Calculated properties

Crystal	Space group	Case	expt.	Method	Remark	Result
BaPdSi₃	I4mm, tetragonal	(100) facet, 4.4 Å film	-	AM05	doubtful: it includes the strain energy of another functional's geometry	γ_surf 0.96 J/m2
AuAg₅Zn₆	C2/m, monoclinic	-	-	DFT (PBEsol)	-	DOS near EF (about ±0.4 eV) 0.245 states/eV per atom
Sc₄Ru₃Co	Fmmm, orthorhombic	-	-	r2SCAN meta-GGA	-	DOS near EF (about ±0.4 eV) 0.739 states/eV per atom
CdSn₃Te₄	P4/mmm, tetragonal	(110) facet, 12.4 Å film	-	r2SCAN meta-GGA	-	γ_surf 0.18 J/m2
Ti₂PdN	R3̄m, rhombohedral	(112̄0) facet, 5.9 Å film	-	MACE-MPA-0 (machine-learned potential)	-	γ_surf 1.88 J/m2
Nb₂Mo₂O₁₁	R3̄m, rhombohedral	sheet, 2 layers	-	DFT (PBEsol)	-	valence band maximum below the vacuum level 8.74 eV
MgAu₅Al	P4/mmm, tetragonal	Au_Mg (q = 0) defect, 28-atom cell	-	r2SCAN meta-GGA	-	avg. 1NN radial relaxation around the defect (+ outward, − inward) 0.024 Å; maximum atomic displacement in the host lattice 0.031 Å
ordered Sn₀.₃Ge₀.₇	Imm2, orthorhombic	Va_Sn (q = 0) defect (site 3 of 3), 30-atom cell, Sn-rich	-	rev-vdW-DF2	doubtful: it includes the strain energy of another functional's geometry	formation energy E_f 1.72 eV
MnPd₄Al₅	P4/mmm, tetragonal	-	-	DFT (PBEsol)	-	formation energy per atom -0.75 eV per atom
CuAl4	R-3m	(10-11) surface, 4.9 Å film	-	r2SCAN meta-GGA	-	mean nearest-neighbour distance 2.474 Å; slab thickness between the outermost nuclei 2.914 Å; shortest interatomic distance 2.416 Å
Cr₂GaC	R3̄m, rhombohedral	-	Cr2GaC (MAX phase, P63/mmc): bulk modulus = 188 GPa	DFT (PBEsol)	-	bulk modulus B0 186 GPa
TiGeO₄	I4̄m2, tetragonal	(100) facet, 7.4 Å film	-	MACE-MPA-0 (machine-learned potential)	-	γ_surf 0.69 J/m2
Li₂NiO₂	-	(0001) film, about 10 Å thick, with Ag for the outermost Li	-	HSE06 hybrid DFT	-	magnetic moment 0.40 μ_B/atom
Ta5NbRh2	P-4m2	Ti substituting for Nb, 1 in 4	-	r²SCAN+SOC	-	ΔE_sub -0.32 eV
SrTiIr	P4/nmm, tetragonal	Zr_Ti defect, 1 in 8	-	DFT-LDA	-	DOS near EF (about ±0.4 eV) 0.909 states/eV per atom
CoAu₃Cu₂Sn₆	C2/m, monoclinic	(100) facet, 6.5 Å film	-	r2SCAN meta-GGA	-	work function 4.66 eV
InGa₂As₃	C2, monoclinic	(100) facet, 6.1 Å film	-	r2SCAN meta-GGA	-	γ_surf 0.69 J/m2
Nb₃Si₂	P4/mbm, tetragonal	(100) facet, 13.4 Å film	-	DFT (PBEsol)	-	γ_surf 2.70 J/m2
Zr₂PdSi₂	Immm, orthorhombic	(100) facet, 7.6 Å film	-	HISS	doubtful: it includes the strain energy of another functional's geometry	γ_surf 2.34 J/m2
Mg₄Pt₂InAl	P6̄m2, hexagonal	Sn_In defect, 1 in 4	-	HSE06 hybrid DFT	doubtful	DOS near EF (about ±0.4 eV) 0.218 states/eV per atom
HfMn2Al4	I4/mmm	-	-	HSE06 hybrid DFT	-	DOS near EF (about ±0.4 eV) 0.313 states/eV per atom; spin polarization around the Fermi energy -22.31 %; max. atomic spin moment ms 3.518 μ_B
Rh₃NiB₂	C2/m, monoclinic	-	-	PET-OMat-S (machine-learned potential)	-	bulk modulus B0 212 GPa
AgBSe₂	-	(110) film, about 8 Å thick (on the ordered crystal's own axes), with S for the outermost Se	-	sX-LDA	-	valence band maximum below the vacuum level 6.22 eV
In2Ga2NSb3	C2	S substituting for N, 1 in 4	-	r2SCAN meta-GGA	-	ΔE_sub -1.15 eV